* Zn3MnS4 (P3m1): DFT-r2SCAN ΔE$_{f}$ -1.01 eV per atom
* half-Heusler RuSbTa: DFT-r2SCAN ΔE$_{f}$ -0.47 eV per atom
* BaBr$_{4}$Cs$_{2}$ (I$\bar{4}$2d): DFT-r2SCAN ΔE$_{f}$ -2.23 eV per atom
* S$_{2}$ScTl (P6$_{3}$/mmc): DFT-r2SCAN ΔE$_{f}$ -1.59 eV per atom